Cu$_4$Ti$_3$Co in P4mm, tetragonal, at the lattice parameters of CoNi$_3$Cu$_4$
functional: r²SCAN
mean distance to the nearest neighbour: 2.416 Å
mean distance from the Ti site to its 12 nearest neighbours: 2.556 Å

Sn$_3$Cu$_2$Ag$_4$Au$_3$ in P3m1, trigonal
functional: PET-MAD-S 1.6 (machine-learned potential)
remark: without LO-TO splitting
top optical phonon: 201 cm-1

SnOsNbLi in F$\bar{4}$3m, cubic
functional: PBEsol+DMFT
largest lasting moment of a d shell in the paramagnet: 0.000 μB
largest instantaneous moment of a d shell: 1.692 μB

Pd$_2$HfO$_6$ in P$\bar{3}$1m, trigonal
functional: vdW-DF
calculated smallest direct gap: 0.906 eV